{"formula": "orthorhombic SrCaGe(001) grown on wurtzite-derived Mg2PN3(100)", "xc": "r²SCAN+rVV10", "work of separation [J m-2]": 0.91, "shortest interatomic distance across the interface [Å]": 2.45, "interface dipole potential [eV]": 0.60}
{"formula": "F-43m NiMnSb(110) on Pmc21 ScAlN2(010) [wurtzite (10-10)]", "xc": "r²SCAN+rVV10", "remark": "this method failed a lab check: work of separation", "work of separation [J m-2]": 1.64}
{"formula": "hexagonal MoC(10-10) grown on orthorhombic IrSi(011)", "xc": "r²SCAN+rVV10", "work of separation [J m-2]": 3.13, "shortest interatomic distance across the interface [Å]": 1.81, "contact potential difference Φ(MoC) − Φ(IrSi) [eV]": 0.74}
{"formula": "hcp Er(0001) grown on tetragonal AgInSe2(101)", "xc": "r²SCAN+rVV10", "remark": "this method failed a lab check: work of separation", "work of separation [J m-2]": 3.09}
{"formula": "rhombohedral Sb2Te3(0001) grown on hexagonal MoSe2(0001)", "xc": "r²SCAN+rVV10", "work of separation [J m-2]": 0.27, "shortest interatomic distance across the interface [Å]": 3.64, "interface dipole potential [eV]": -0.04}
{"formula": "tetragonal Sr4P2O(001) grown on monoclinic ScTaO4(11-1)", "xc": "r²SCAN+rVV10", "work of separation [J m-2]": 0.88, "shortest interatomic distance across the interface [Å]": 2.43, "interface dipole potential [eV]": -0.88}
{"formula": "monoclinic LaNbO4(010) grown on ferroelectric orthorhombic HfO2(210)", "xc": "r²SCAN+rVV10", "work of separation [J m-2]": 1.92, "shortest interatomic distance across the interface [Å]": 2.14, "interface dipole potential [eV]": -0.07}
{"formula": "cubic ZnS(110) grown on rhombohedral GeSb2Te4(0001)", "xc": "r²SCAN+rVV10", "work of separation [J m-2]": 0.27, "shortest interatomic distance across the interface [Å]": 3.40, "interface dipole potential [eV]": 0.29}
{"formula": "R-3m Sb(0001) on I4/mmm Sr3Ti2O7(001)", "xc": "r²SCAN+rVV10", "remark": "this method failed a lab check: work of separation", "work of separation [J m-2]": 0.34}
{"formula": "monoclinic Cu2GeSe3(010) grown on cubic BP(110)", "xc": "r²SCAN+rVV10", "work of separation [J m-2]": 1.27, "shortest interatomic distance across the interface [Å]": 2.04, "interface dipole potential [eV]": -0.51}
{"formula": "tetragonal CdZnTe2(100) [zincblende (110)] grown on tetragonal Si3Ge(112) [diamond structure (110)]", "xc": "r²SCAN+rVV10", "work of separation [J m-2]": 1.22, "shortest interatomic distance across the interface [Å]": 2.35, "interface dipole potential [eV]": -0.52}
{"formula": "cubic AlAs(110) grown on tetragonal Ga2AsP(100) [zincblende (110)], fit 3", "xc": "r²SCAN+rVV10", "work of separation [J m-2]": 1.10, "shortest interatomic distance across the interface [Å]": 2.35, "interface dipole energy [eV]": -0.12}
{"formula": "P63/mmc WSe2(0001) on Fm-3m PbSe(111)", "xc": "r²SCAN+rVV10", "work of separation [J m-2]": 0.26, "shortest interatomic distance across the interface [Å]": 3.34, "interface dipole potential [eV]": 0.01}
{"formula": "Pnma Bi2S3(100) on Cc Cu2GeSe3(010)", "xc": "r²SCAN+rVV10", "work of separation [J m-2]": 0.44, "shortest interatomic distance across the interface [Å]": 2.27, "interface dipole potential [eV]": -0.09}
{"formula": "TiO2(100) [P42/mnm] grown on orthorhombic MgB4(101)", "xc": "r²SCAN+rVV10", "work of separation [J m-2]": 1.69, "shortest interatomic distance across the interface [Å]": 1.48, "interface dipole potential [eV]": 2.12}
{"formula": "hexagonal MoS2(0001) grown on perovskite YScO3(110)", "xc": "r²SCAN+rVV10", "work of separation [J m-2]": 0.40, "shortest interatomic distance across the interface [Å]": 3.01, "interface dipole potential [eV]": 0.37}
{"formula": "rock-salt TmN(100) grown on tetragonal HgCdTe2(001) [zincblende (100)]", "xc": "r²SCAN+rVV10", "work of separation [J m-2]": 0.70, "shortest interatomic distance across the interface [Å]": 2.39, "interface dipole potential [eV]": -1.05}
{"formula": "orthorhombic PbZrO3(011) grown on trigonal BaMg2Sb2(10-11)", "xc": "r²SCAN+rVV10", "work of separation [J m-2]": 1.05, "shortest interatomic distance across the interface [Å]": 1.92, "interface dipole potential [eV]": 0.33}
{"formula": "monoclinic CuAl(10-1) grown on hexagonal AlN(10-10)", "xc": "r²SCAN+rVV10", "remark": "this method failed a lab check: work of separation", "work of separation [J m-2]": 1.99}
{"formula": "Pmmn Cu3Sn(001) on P-3m1 CaZn2As2(10-11)", "xc": "r²SCAN+rVV10", "remark": "this method failed a lab check: work of separation", "work of separation [J m-2]": 0.72}
{"formula": "tetragonal FePt(100) grown on hexagonal InN(10-10)", "xc": "r²SCAN+rVV10", "remark": "this method failed a lab check: work of separation", "work of separation [J m-2]": 2.75}
{"formula": "zinc-blende AlSb(110) grown on cubic CdSe(110)", "xc": "r²SCAN+rVV10", "work of separation [J m-2]": 1.29, "shortest interatomic distance across the interface [Å]": 2.44, "interface dipole energy [eV]": 0.00}
{"formula": "cubic Ge(111) grown on tetragonal AgAuF4(112)", "xc": "r²SCAN+rVV10", "work of separation [J m-2]": 2.18, "shortest interatomic distance across the interface [Å]": 1.78, "interface dipole potential [eV]": -1.85}
{"formula": "orthorhombic Ba2ZnBi2(110) grown on orthorhombic MgB7(011)", "xc": "r²SCAN+rVV10", "work of separation [J m-2]": 1.37, "shortest interatomic distance across the interface [Å]": 2.47, "interface dipole potential [eV]": -2.67}